Calculated properties

1T-TaS2
functional: optB86b-vdW
energy cost of exfoliation per unit area (ΔE_exf): 27.8 meV/Å^2